Calculated properties

HSE06 predicts that Mg2CdO3 (space group P4/nmm, no. 129) (on the lattice of Mg2ZnO3) has a calculated band gap of 2.58 eV.

HSE06 gives GaB2N2As (space group P3m1, no. 156) a calculated band gap of 0.00 eV.